DFT results

the aqueous cleavage of the Sc-O bond of Sc(OH)F(H2O)-OSc(OH)2(H2O) (a cluster model of Sc2O3) by F⁻, 3 further explicit waters, etchant at 1 mol/L, a path on which the metal first binds the new group; ωB97M-V/SMD//B3LYP-D4 (remark: this method missed its lab check; includes the metal's uptake of water; the metal may hold too few waters; forms with a further bridge, which can be much lower, were left out); electronic energy of the first transition state relative to the separated reactants (Sc-F forms): -143.3 kJ/mol; electronic energy of the second transition state relative to the separated reactants (Sc-O breaks): -136.6 kJ/mol
aqueous oxidation of the Si-As bond of SiH2(OH)-AsH2 (a cluster model of arsenic-doped silicon) by H2O2 with HCl, 3 additional explicit water molecules, 1 M preassociated etchant, stepwise oxidation; ωB97M-V/SMD//B3LYP-D4 (remark: this method missed its lab check; no saddle was found, so a constrained structure stands in for it); electronic energy of the first transition state relative to the separated reactants (Si-O forms): 15.9 kJ/mol